First-principles data

BiSnNa₂(1 0 0) surface (space group Pbcm) by r2SCAN+rVV10 → surface energy 0.44 J m⁻²
Ru₂WLi(2 2 1) surface (space group Fm3̄m) by r²SCAN → surface energy 2.67 J m⁻²
GaY₆S₄(0 1 3) surface (space group Cmcm) by PBEsol → surface energy 1.12 J m⁻²
K₂SiN₂(0 1 0) surface (space group Ibam) by r²SCAN → surface energy 0.39 J m⁻²
Co₉YSi₄(1 0 0) surface (space group I4/mcm) by r²SCAN → surface energy 2.35 J m⁻²
Sn₂Sr₅N₆(0 1 0) surface (space group C2/c) by r²SCAN → surface energy 0.83 J m⁻²
ordered CdTe₀.₅S₀.₅(1 1 3̄) surface (space group Cm) by r2SCAN+rVV10 → surface energy 0.44 J m⁻²
Mg₃Te₂Se(1 0 1) surface (space group Cc) by r2SCAN+rVV10 → surface energy 0.51 J m⁻²
AcPd2Al5 (space group Immm), (121) surface by r²SCAN → surface energy 1.31 J m⁻²
Ga₂Ni₉Fe(1 1 2) surface (space group P4/mmm) by r²SCAN → surface energy 2.15 J m⁻²
GaInMgO₄(1 1 0) surface (space group P4₁22) by r²SCAN → surface energy 1.30 J m⁻²
scheelite-type VYO₄(1 1 2) surface by r²SCAN → surface energy 1.03 J m⁻²
Zr₅HfN₅(0 1 0) surface (space group C2/m) by r²SCAN → surface energy 1.65 J m⁻²
Pd3Se2 (space group R32), (10-14) surface by r²SCAN → surface energy 0.69 J m⁻²
cubic PbBaO₃(2 1 1) surface by r2SCAN+rVV10 → surface energy 1.22 J m⁻²
BiS₂(2 0 3̄) surface (space group C2/m) by r2SCAN+D4 (remark: may be polar) → surface energy 0.53 J m⁻²
BiBaSb(0 1 1) surface (space group P2₁/m) by r2SCAN+rVV10 → surface energy 0.55 J m⁻²
LaInO (space group P4/nmm), (102) surface by r²SCAN → surface energy 0.64 J m⁻²
beta-NbPd3 (space group Pmmn), (021) surface by r²SCAN → surface energy 2.15 J m⁻²
Ga₈Sr₈O₁₉(0 2 1) surface (space group Cm) by r²SCAN (remark: may be polar) → surface energy 1.23 J m⁻²
Ti₂Hf₃Sb₃(101̄0) surface (space group P6₃/mcm) by r²SCAN → surface energy 1.09 J m⁻²
Al₈Fe₄Dy(1 1 1) surface (space group I4/mmm) by r²SCAN → surface energy 1.80 J m⁻²
Ti8C2N3 (space group C2/m), (20-1) surface by r²SCAN → surface energy 1.97 J m⁻²
In₂CdGeAs₄(1 2 1) surface (space group I4̄) by r²SCAN → surface energy 0.60 J m⁻²
MnTl₂Cl₄(0 0 1) surface (space group I4/mmm) by r2SCAN+rVV10 → surface energy 0.19 J m⁻²
W₃Ti(2 2 1) surface (space group Fm3̄m) by r²SCAN → surface energy 3.29 J m⁻²
BaAu2Ga2 (space group Pnma), (001) surface by r²SCAN → surface energy 0.67 J m⁻²
TiSe₅(0 4 1) surface (space group Cmcm) by r2SCAN+D4 → surface energy 0.22 J m⁻²
Ag2CdGeTe2Se2 (space group C2), (100) surface by r²SCAN (remark: may be polar) → surface energy 0.68 J m⁻²
In₄Sc₂O₉(011̄1) surface (space group P3̄c1) by r²SCAN → surface energy 1.54 J m⁻²
Ag3TaS4 (space group P-43m), (310) surface by r²SCAN (remark: may be polar) → surface energy 0.47 J m⁻²
Au₃Mg₂Y(0001) surface (space group P3̄m1) by r²SCAN (remark: perhaps lowered by a distortion) → surface energy 0.99 J m⁻²